crystal & symmetry & case & method & remark & result \\
\hline
C_O near the a-HfO2/a-InGaZnO4 interface & - & 6.7 Å into the amorphous InGaZnO4 from interface 1 & r2SCAN meta-GGA & one site in one model; one charge is only metastable; includes a wider rearrangement of the stack; an unsure charge correction; the same calculation in HSE06 missed its lab check & thermodynamic transition level ε(+6/+4) relative to the valence band maximum of amorphous InGaZnO4 2.59 eV \\
monoclinic HfO2 & - & S_O-W_Hf pair, charge +2, on the O site with 3 Hf at 2.04 to 2.14 Å, atom: W with 6 O at 1.87 to 2.17 Å and 1 S at 2.28 Å, part of the defect & HSE06 ΔSCF on r2SCAN geometries & such values missed their lab check, which had only other elements & ΔEB(W 4f) relative to W_Hf (q = +2) -0.63 eV \\
Si(111), with one CH3 on each top Si atom & - & reacted CF2 (turned into C2H3F2 (with CH3 from the slab, on Si)), coverage 0.87 per nm² & r2SCAN on r2SCAN+rVV10 geometries & other products may be lower & vacuum level (VL) shift due to the adsorbate, referenced to the adsorbate-free surface 0.13 eV \\
wurtzite AlN & - & Hf_Al-S_N pair, charge +1, spin 1/2, about Cs symmetry, nucleus: S with 3 Al at 2.21 Å and 1 Hf at 2.41 Å, part of the defect, 2.41 Å from the atom with the most spin & r2SCAN on HSE06 geometries & the isotropic part lacks core polarization & isotropic ³³S hyperfine constant -12.0 MHz; dipolar part T of the ³³S hyperfine tensor (A∥ = A_iso + 2T) -0.88 MHz \\
the gas-phase dissociative electron attachment e⁻ + BCl2(iPr-amd) → BCl2⁻ + iPr-amd & - & iPr-amd: N,N'-diisopropylacetamidinato & PBE0-D3(BJ)//ωB97X-D3(BJ) & not checked against measurements & thermochemical onset at 0 K 4.15 eV \\
α-cristobalite SiO2(101) surface with 4.9 single silanols/nm² & - & etch step (*NH)SiF(CH3)2 + HF(g) → *NH2 + SiF2(CH3)2(g) (HF breaking the last Si-N back bond), 1.63 nm² cell & RPBE//r2SCAN+rVV10 & r2SCAN+rVV10 missed its lab check on barriers & Ea (from the adsorbed state) 0.64 eV; transition-state energy minus the sum of the isolated reactant energies 0.52 eV; Ea,rev (from adsorbed products) 1.36 eV \\
amorphous In-Ga-Zn oxide (In:Ga:Zn = 1:2:1) & - & O atom (neighbours Ga at 1.81 Å (which has 4 O), Zn at 1.95 Å (4 O), In at 2.19 Å (6 O)), defect-free, quenched sample 7 & HSE06 ΔSCF on r2SCAN geometries & not checked against measurements; a learned potential made the glass & O 1s core-level binding energy shift relative to the O average in the defect-free film -0.39 eV \\
Si-substituted rutile GeO2 (P42/mnm) ([Si] = 1.5×10²¹ cm⁻³, 4.17% of Ge sites) & - & periodic array of neutral dopants, at the undoped r2SCAN lattice, no spin-orbit coupling & TASK on r2SCAN geometries & not checked against measurements & ratio of free-carrier concentration in the host bands to dopant concentration 0.00 \\
oxidation of the Si-Si bond of cluster-model SiGe, Si(OH)3-Si(GeH3)3, by the HO2⁻ ion in water & - & 3 further explicit waters, etchant at 1 mol/L, multistep oxidation & ωB97M-V/SMD//B3LYP-D4 & this method missed its lab check & ΔGRC relative to isolated reactants (T = 25 °C) -18.2 kJ/mol; G(TS1) − G(separated reactants) for Si–O formation at 25 °C 19.5 kJ/mol; Gibbs energy of the addition intermediate at 25 °C measured from the isolated reactants -3.8 kJ/mol; ΔG(TS2) vs. separated reactants (Si–O forming, Si–Si and O–O breaking, 2 H transfers, 25 °C) 23.6 kJ/mol; product-complex free energy at 25 °C, referenced to the free reactants -526.3 kJ/mol \\
HfB2 & P6/mmm & vacancy-mediated migration of Os, on Hf's site, paired with a vacancy of Hf & optB86b-vdW on r2SCAN geometries & the same calculation in r2SCAN missed its lab check; may not be converged with the cell's size; an upper bound & extrinsic diffusion activation energy (fixed vacancy concentration) 4.74 eV \\
Sb2Te3 & - & recoiling Te atom, tetradymite structure, bonded to 3 Sb, 140-atom cell at 0 K, at r2SCAN+rVV10's lattice, kicked along [-1 0.34 0.66 -0.45], 100° from pointing at a bonded neighbour, on a line that passes 1.7 Å from the Te atom 3.5 Å ahead, one trajectory after a recoil of 17.2 eV & PBEsol on r2SCAN geometries & not checked against measurements & highest potential energy of any trajectory frame, referenced to the ideal crystal 11.08 eV \\
interstitial H near the interface of Al2O3 on In-terminated InP(001) & - & 9.1 Å into the InP from interface 1, the upper cation-terminated (001) face of InP against Al2O3, bonded to 1 P at charge +1, bonded to 1 In at charge -1 & HSE06 hybrid DFT & one site in one model; its depth differs with its charge & M_tot (spin) for charge state -1 0.00 μB; shortest bond length of the H atom, to In, charge state -1 2.002 angstrom; atomic charge of H in the intrinsic atomic orbital basis, charge state -1 -0.26 e \\